First-principles data

DFT-r2SCAN gives Zr2TiN (Immm) a density of 5.99 g/cm³, an energy above competing phases of 31 meV/atom, a cohesive energy of 6.24 eV/atom and a states at Fermi level of 0.60 per eV per atom.
band alignment in G0W0 (on r2SCAN's bands) gives the (100) surface of ordered MgTe0.75Se0.25 (P-4m2) an ionisation energy by G0W0 of 7.27 eV and an electron affinity by G0W0 of 3.32 eV.
DFT-r2SCAN gives the (001) surface of KSn3As3 (Pnma) (remark: on (001), C next to K, O to K and Sn) a barrier to splitting adsorbed CO2 in r2SCAN of 1.21 eV, a barrier to splitting gaseous CO2 in r2SCAN of 0.957 eV, an energy of CO2's fragments side by side in r2SCAN of 0.62 eV and a transition-state energy for splitting CO2 in r2SCAN of 0.96 eV.
the study of adsorption in HSE06 (starting from r2SCAN's structures) predicts that the (103) surface of SrBe2P2 (I4/mmm) has an adsorption energy of O by HSE06 of -0.01 eV, an adsorption energy of S by HSE06 of -0.53 eV and an adsorption energy of O less that of S by HSE06 of 0.52 eV.
r2SCAN+rVV10 predicts that Sc4TiN4 (I4/m) has a shear modulus of 126 GPa and a Young's modulus of 307 GPa.
DFT-r2SCAN predicts that the (103) surface of YCu4Si3 (P4/mmm) has a surface energy of 1.46 J/m².
r2SCAN+rVV10 predicts that the (100) surface of In7BSe20 (Cm) (remark: perhaps lowered by a distortion) has a surface energy of 0.21 J/m².
DFT-HSE06 gives YSc15Ge16O56 (R-3m) a computed band gap with spin-orbit coupling of 5.60 eV.
G0W0 with spin-orbit coupling predicts that rubidium tetraperoxomolybdate(VI) (P2_1/c) has a computed band gap of 4.52 eV.
r2SCAN+U predicts that NdVO3 (P2_1/m) (remark: 4f moments left out) has a magnetic moment of 0.00 μB per atom.
DFT-r2SCAN predicts that NiRu3As6P2 (P2/m) has a formation energy of -0.43 eV per atom.
G0W0@r2SCAN gives Ba3LaV3O12 (Cm) a computed band gap by G0W0 of 5.84 eV.